Simulation summary

compound & system & theory & remark & result \\
\hline
α-SeO2(100)/orthorhombic SrCO3(100) interface & - & r²SCAN+rVV10 & - & work of separation 0.67 J m-2; minimum interfacial distance 2.49 Å; interfacial dipole 0.72 eV \\
tetragonal CuAl2(110)/tetragonal SnF4(001) interface & - & r²SCAN+rVV10 & - & minimum interfacial distance 1.66 Å; interfacial dipole -2.61 eV \\
NaTaO3–NaSbO3 heterointerface, (001) orientation, at the in-plane lattice constant of NaSbO3 & - & a dielectric-dependent hybrid + SOC & this method failed a lab check: barrier for electrons & CBM of NaSbO3 relative to NaTaO3 -1.230 eV \\
Cu3Se2 on top of β-Ga2O3(001) & - & r²SCAN with HSE06 band edges & this method failed its lab check & n-type SBH 1.10 eV; p-type SBH 3.09 eV \\
cubic Ir(111)/orthorhombic antiperovskite Sr3SiO(100) interface & - & r²SCAN+rVV10 & - & minimum interfacial distance 2.38 Å; interfacial dipole 3.50 eV \\
CaAl2 on top of 6H-SiC(000-1) & - & r²SCAN & - & interfacial energy γ 1.38 J m-2 \\
orthorhombic IrSi(101) on a rhombohedral LaAlO3(11-20) substrate & - & r²SCAN+rVV10 with HSE06 band edges & this method failed a lab check: a barrier's change between two metals on one substrate & n-type SBH 1.14 eV; p-type SBH 4.10 eV \\
hexagonal Hf5Si3(0001) on a cubic SrF2(111) substrate & - & r²SCAN+rVV10 with HSE06 band edges & this method failed a lab check: a barrier's change between two metals on one substrate & n-type SBH 2.02 eV; p-type SBH 7.05 eV \\
Pd5B2 on top of ZnO(000-1) & - & r²SCAN & - & interfacial energy γ 1.19 J m-2 \\
InBi on top of Ge(110) & - & r²SCAN & - & interfacial energy γ 0.56 J m-2 \\
amorphous Si0.6Be0.4O1.6 on GaN & - & r²SCAN with hybrid band edges & a learned potential made the glass & VBM of GaN relative to Si0.6Be0.4O1.6 1.804 eV \\
Pnma LaYO3(110) on monolayer WSe2 & - & r²SCAN+rVV10 & this method missed its lab check & ion-clamped dielectric constant of the film perpendicular to its plane 4.25 \\
C2/c MgGeO3(110) on R-3m RbLaS2(10-11) & - & r²SCAN+rVV10 with HSE06 band edges & - & VBM of MgGeO3 relative to RbLaS2 -2.04 eV; CBM of MgGeO3 relative to RbLaS2 -0.88 eV \\
Pd3B on top of H-terminated diamond(110) & - & r²SCAN with HSE06 band edges & this method failed its lab check & n-type SBH 4.87 eV; p-type SBH 0.43 eV \\
a-Ta0.9Hf0.1O2.45/1L-MoS2 & - & r²SCAN with hybrid band edges & a learned potential made the glass; this method failed its lab check & CBM of Ta0.9Hf0.1O2.45 relative to MoS2 1.193 eV; VBM of MoS2 relative to Ta0.9Hf0.1O2.45 2.344 eV \\
largely disordered HfIr/a-Al2O3, interfacial oxygen 2 nm⁻² & - & r²SCAN & a learned potential made the glass & vacuum work function of the separated metal slab 3.836 eV; unrelaxed W_ad 4.320 J m-2 \\
PtSi on top of Si(111), with segregated Ag & - & r²SCAN with HSE06 band edges & this method failed its lab check & n-type SBH 0.69 eV; p-type SBH 0.42 eV \\
Ag/Si junction, Ag(111) on Si(111), with substitutional In on the Si site at the interface & areal density 1.95 × 10¹⁴ cm⁻² & HSE06 & another sort of site lies lower; a lone dopant may differ; an idealized interface; the same calculation in r2SCAN failed its lab check & electron Schottky barrier height 0.87 eV; p-type Schottky barrier height 0.28 eV \\
Re(0001) deposited on Ta-terminated aluminium diboride-type TaB2(0001) & - & r²SCAN+rVV10 & - & interlayer distance at the interface 2.25 Å \\
TaIr3 on AlGaAs2(001) & - & r²SCAN with HSE06 band edges & this method failed its lab check & n-type SBH 0.93 eV; p-type SBH 0.81 eV \\
LaB6 on top of N-terminated diamond(001) & - & r²SCAN with HSE06 band edges & this method failed its lab check & n-type SBH 3.22 eV; p-type SBH 2.07 eV \\
P63/mcm Zr5Al3C(10-10) on Pa-3 FeS2(100) & - & r²SCAN+rVV10 & this method failed a lab check: work of separation & work of separation 2.52 J m-2 \\
chalcopyrite AgGaTe2(110) with a cubic CdSe(110) overlayer & - & HSE06 & not checked against measurements & VBM of CdSe relative to AgGaTe2 -0.96 eV; CBM of CdSe relative to AgGaTe2 -0.64 eV \\
cubic ZrMo2(111)/orthorhombic PbO(100) interface & - & r²SCAN+rVV10 & - & minimum interfacial distance 2.03 Å; interfacial dipole 0.39 eV \\
Ir2P on top of 3C-SiC(110) & - & r²SCAN with HSE06 band edges & this method failed its lab check & n-type SBH 0.57 eV; p-type SBH 1.66 eV \\
crystalline Ir3Be/a-HfO2, interfacial oxygen 7 nm⁻² & - & r²SCAN & a learned potential made the glass; this method failed its lab check & effective workfunction Φ_eff 5.510 eV \\
VNi2Ga on H-terminated diamond(111) & - & r²SCAN & - & interfacial energy γ 0.04 J m-2 \\
hexagonal C(0001)/cubic RbH(100) interface & - & r²SCAN+rVV10 & - & minimum interfacial distance 3.53 Å; interfacial dipole 0.90 eV \\
NbNi3 on top of AlGaN2(000-1) & - & r²SCAN with HSE06 band edges & this method failed its lab check & n-type SBH 1.72 eV; p-type SBH 2.46 eV \\
V3Si on Si(111), with segregated Au & - & r²SCAN & - & interfacial energy γ 0.65 J m-2 \\
Pt3In on AlGaN2(000-1) & - & r²SCAN & - & interfacial energy γ 1.53 J m-2 \\
P4/mmm Ca3BN3(110) on Pna21 ZnSiN2(010) & - & r²SCAN+rVV10 & - & work of separation 1.86 J m-2; minimum interfacial distance 1.79 Å; interfacial dipole -3.32 eV \\